{"compound": "(11-1)-oriented Pt2Bi5 surface", "space_group": "C2/c", "method": "r2SCAN meta-GGA", "surface energy [J/m2]": 0.5}
{"compound": "pyrochlore Pb2Ir2O7", "method": "r2SCAN meta-GGA", "volume [Å³/atom]": 12}
{"compound": "(001)-oriented Mn5SiB2 surface", "space_group": "I4/mcm", "method": "RPBE", "adsorption energy of H by RPBE [eV]": -0.42, "adsorption energy of Cl by RPBE [eV]": -1.15, "adsorption energy of H less that of Cl by RPBE [eV]": 0.72}
{"compound": "Cu8MnV7O32", "space_group": "Cm", "method": "r2SCAN+U+rVV10", "remark": "the magnetic order is undecided", "net magnetic moment [μB/atom]": 0.0}